Pt3V2 in Immm
functional: DFT (LDA)
average DOS within approximately ±0.2 eV of the Fermi level: 0.841 states/eV per atom